Computed values

PET-OMat-S (machine-learned potential) gives the Rh-Cu compound Rh3Cu (space group Pmmm) a formation energy of 0.05 eV atom⁻¹.
rev-vdW-DF2 gives PdReS4 (palladium rhenium sulfide) (space group P2/m) a formation energy of -0.31 eV atom⁻¹.
rev-vdW-DF2 predicts that ordered GeS0.25Se0.5Te0.25 (space group Pm) has a formation energy of -0.22 eV atom⁻¹.
SCAN gives Ba2Nb2O7 (space group Cmc21) (remark: doubtful: it includes the strain energy of another functional's geometry) a formation energy of -3.26 eV atom⁻¹.
MACE-MPA-0 (machine-learned potential) predicts that Hf2TiC2N (space group P-3m1) has a formation energy of -1.26 eV atom⁻¹.
PBEsol predicts that Lu2Pb2O7 (lutetium lead oxide) (space group C2/m) has a formation energy of -2.00 eV atom⁻¹.
PBEsol predicts that CsAg2I3 (cesium silver iodide) (space group Cmcm) has a formation energy of -0.83 eV atom⁻¹.
PBEsol gives Y2Sc4AlN7 (yttrium scandium aluminum nitride) (space group R3m) (remark: doubtful: it includes the strain energy of another functional's geometry) a formation energy of -2.07 eV atom⁻¹.
TPSS predicts that ordered Cd0.25Zn0.75Te (space group R3m) (remark: doubtful: it includes the strain energy of another functional's geometry) has a formation energy of -0.39 eV atom⁻¹.
MACE-MPA-0 (machine-learned potential) predicts that ordered Sn0.4Si0.6C (space group R3m) has a formation energy of 0.46 eV atom⁻¹.
SCAN predicts that ordered In0.5Sc0.5N (space group I-42d) (remark: doubtful: it includes the strain energy of another functional's geometry) has a formation energy of -0.98 eV atom⁻¹.
PBE gives Ga7Sb6As (space group R3m) a formation energy of -0.17 eV atom⁻¹.
PBEsol predicts that La2RuAlO6 (space group P4/mmm) has a formation energy of -2.78 eV atom⁻¹.
PBEsol gives CaB6 (calcium boride) (space group Pm-3m) a formation energy of -0.39 eV atom⁻¹. Experiment gives it a formation enthalpy of -28.6 kcal/mol (298 K).
LDA gives ordered In0.5Ga2.5NAs2 (space group Pm) (remark: doubtful: it includes the strain energy of another functional's geometry) a formation energy of -0.18 eV atom⁻¹.
r2SCAN+rVV10 predicts that the Pd-Cu-Ni-Sn compound PdCuNiSn (space group F-43m) (remark: doubtful: it includes the strain energy of another functional's geometry) has a formation energy of -0.13 eV atom⁻¹.
PET-OMAD-S (machine-learned potential) gives ordered Sn0.125Si0.875C (space group R3m) a formation energy of -0.07 eV atom⁻¹.
PBE+U predicts that LuNi2F8 (space group I-42m) has a formation energy of -2.90 eV atom⁻¹.
PBEsol predicts that ScGa2N3 (scandium gallium nitride) (space group P3m1) has a formation energy of -0.93 eV atom⁻¹.
PBEsol predicts that ordered Mg0.8Hg0.2O (space group R-3m) (remark: doubtful: it includes the strain energy of another functional's geometry) has a formation energy of -2.25 eV atom⁻¹.
revTPSS gives Mn2S3 (manganese sulfide) (space group R-3c) (remark: doubtful: it includes the strain energy of another functional's geometry) a formation energy of -0.59 eV atom⁻¹.
PET-OMAD-S (machine-learned potential) gives Cs2Ge2Cl3Br3 (space group P-4m2) a formation energy of -1.31 eV atom⁻¹.
PBE gives ordered Mg0.25Cd0.25Zn0.5O (space group P3m1) (P3m1 ordering, 30% unlike pairs) (remark: doubtful: it includes the strain energy of another functional's geometry) a formation energy of -1.58 eV atom⁻¹.
LDA gives Sn2SbBr (space group P-6m2) (remark: doubtful: it includes the strain energy of another functional's geometry) a formation energy of -0.32 eV atom⁻¹.
r²SCAN predicts that rock-salt NaBr (space group Fm-3m) has a formation energy of -1.91 eV atom⁻¹. Measurements on it find a formation enthalpy of -361 kJ/mol (cubic, 298 K).
MACE-MPA-0 (machine-learned potential) predicts that K3ScCl6 (potassium scandium chloride) (space group Fm-3m) has a formation energy of -2.13 eV atom⁻¹.
PBEsol predicts that the Co-Pt-Ni compound CoPt2Ni2 (space group Imm2) has a formation energy of -0.02 eV atom⁻¹.
LDA gives SnGeO2 (space group P4/nmm) (remark: doubtful: it includes the strain energy of another functional's geometry) a formation energy of -1.40 eV atom⁻¹.
r²SCAN gives IrAgO3 (iridium silver oxide) (space group Fd-3m) (remark: doubtful: it includes the strain energy of another functional's geometry) a formation energy of -0.58 eV atom⁻¹.
PET-OMat-S (machine-learned potential) predicts that Al2GaP2As (space group P3m1) has a formation energy of -0.52 eV atom⁻¹.
r²SCAN gives AlTaO4 (space group P-4m2) a formation energy of -2.98 eV atom⁻¹.
PBE predicts that NaLaSn2O6 (sodium lanthanum tin oxide) (space group Amm2) has a formation energy of -1.89 eV atom⁻¹.